Simulation summary

When Cd<sub>2</sub>AsI in I-42d is calculated with r²SCAN-L, the harmonic average of the effective mass of holes over crystal directions is 0.698 m₀.

When Ag<sub>2</sub>PbCl<sub>4</sub> in C2/m is calculated with WC (remark: doubtful), the harmonic average of the effective mass of holes over crystal directions is 1.349 m₀.